Li3IrB2C2 in R-3m; DFT-r2SCAN; D_calc 5.96 g/cm³; atomisation energy per atom 5.33 eV atom⁻¹; N(E_F) 0.151 per eV per atom
LuRh3 in Pm-3m; DFT-PBEsol; D_calc 13.06 g/cm³; N(E_F) 1.06 per eV per atom
ZnSc2S4 in Fd-3m; r²SCAN+rVV10; D_calc 3.30 g/cm³; energy relative to competing phases 2 meV per atom; atomisation energy per atom 5.06 eV atom⁻¹
LiSc4Ru2Al in P4/mmm; DFT-r2SCAN; D_calc 4.73 g/cm³; energy relative to competing phases 14 meV per atom; atomisation energy per atom 4.72 eV atom⁻¹; N(E_F) 0.60 per eV per atom
SrInAl in Pnma; DFT-r2SCAN; D_calc 4.64 g/cm³; energy relative to competing phases 18 meV per atom; atomisation energy per atom 3.04 eV atom⁻¹; N(E_F) 0.21 per eV per atom
sodium zinc arsenate in I-4; DFT-PBEsol; D_calc 3.75 g/cm³
NbSCl in R3m; r²SCAN+D4; D_calc 4.52 g/cm³; energy relative to competing phases 62 meV per atom
NiAs-type PtSn in P63/mmc; DFT-r2SCAN; D_calc 12.84 g/cm³; energy relative to competing phases -84 meV per atom; atomisation energy per atom 5.08 eV atom⁻¹; N(E_F) 0.34 per eV per atom; vs lab value: density = 13.18 g/cm³ (niggliite, nickeline group)